Computed values

Compound & Symmetry & Case & Method & r2SCAN-BTE phonon thermal conductivity at room temperature, maximised over all directions [W/(m K)] & Isotropic average of the lattice thermal conductivity tensor at room temperature without isotopic disorder (phonon Boltzmann equation, r2SCAN meta-GGA) [W/(m K)] & Four-phonon scattering fraction for heat-carrying modes at room temperature from the Boltzmann transport equation with r2SCAN [%] & r2SCAN BTE mean free path Λ50 at 50% thermal conductivity accumulation at room temperature [nm] & a-axis lattice thermal conductivity at room temperature (r2SCAN, phonon BTE) [W/(m K)] & κph(300 K) parallel to b from the Peierls–Boltzmann equation at the r²SCAN level [W/(m K)] \\
\hline
MgZnS₂ & Pna2₁, #33 & temperature: 300 & r2SCAN+rVV10 & 13.48 & 13.23 & 9.3 & 195.0 & 12.30 & 12.65 \\